Computed values

An O atom (bonded to 1 In, 1 Ga and 1 Zn; 3.41 Å from the defect) at an O vacancy (charge 0; the missing O was bonded to 1 In, 2 Ga and 1 Zn; nearest metals In at 1.6 Å, Zn at 2.0 Å, Ga at 2.3 Å, Ga at 2.5 Å and Ga at 2.8 Å) in amorphous form of InGaZnO4 was studied in DFT (r2SCAN) (remark: not checked against measurements; a learned potential made the glass; with the core hole its sign may differ), where its O 1s binding energy shift without final-state effects, relative to the O average in the defect-free film equals -0.27 eV and its O 1s binding energy shift without final-state effects, relative to the same atom in the absence of the defect equals -0.15 eV.